Calculated properties

With rev-vdW-DF2, we obtain for a sheet of ZrSSe in P-3m1 (3 layers) an ionization energy of 5.95 eV.

With GGA-PBEsol, we obtain for SiC in Cm a lattice constant a of 16.16 Å, a lattice constant b of 3.085 Å and a lattice constant c of 5.430 Å.

Calculations on In5P3As2 in R3m with GGA-PBE yield a volume of 27.6 Å³/atom.

Calculations on the B₂NP(112̄0) surface in P3m1 (5.8 Å thin film) with HSE yield a theoretical smallest direct gap of 1.875 eV.

Calculations on a neutral vacant Rb site in Au₃Rb₂KSb₂ in R3̄m (32-atom cell, chemical potentials of the pure elements) with rSCAN (remark: doubtful: it includes the strain energy of another functional's geometry) yield a formation energy of 1.72 eV.

With r²SCAN, we obtain for Ti₆CN₅ in P1̄ a lattice constant a of 3.003 Å, a lattice constant b of 5.203 Å and a lattice constant c of 7.946 Å.

Calculations on a Sc atom occupying a Ta lattice site in WTaS₂Se₂ in P6̄m2 (1 in every 4 substituted) with optB88-vdW yield a substitution energy of -0.68 eV.

With GGA-PBE, we obtain for a Te atom occupying a Sb lattice site (site 3 of 4) in In₅AsSb₄ in R3m (25% Te doping) a lattice constant a of 4.706 Å, a lattice constant c of 57.06 Å, a mean distance from the doped site to its 4 nearest neighbours of 2.973 Å and a change in volume per atom of 3.858 %.

With GGA-PBE, we obtain for a 2D sheet of Sn₂Si₂S₂Te₅Se a theoretical band gap of 0.00 eV.

Calculations on ZrTiSiGe in P21/m with revPBE yield a density of states within about 0.2 eV of the Fermi level of 0.392 states/eV per atom.

With PBE+D3(BJ), we obtain for a neutral Se-on-Ge antisite defect in SnGeSe₄ in P3̄m1 (calculated in a cell of 24 atoms) a density of states within about 0.4 eV of the Fermi level of 0.191 states/eV per atom.

With GGA-PBEsol, we obtain for Pb substituting for Na in K2NaCl3 in P-3m1 (1 in 4) (remark: doubtful: it includes the strain energy of another functional's geometry) a substitution energy of 3.45 eV.